DFT results

NaBa2Cu3S5 (C2/m); GGA-PBEsol; theoretical Eg^dir 0.81 eV
tungsten tetrachloride (C2/m); r2SCANh; theoretical Eg^dir 1.23 eV
cesium thiocyanate (Pnma); r2SCAN0; theoretical Eg^dir 6.53 eV
tetragonal CsAuI3 perovskite (I4/mmm), on the r2SCAN+rVV10 structure; B3LYP; theoretical Eg^dir 1.13 eV; vs expt.: band gap 1.31 eV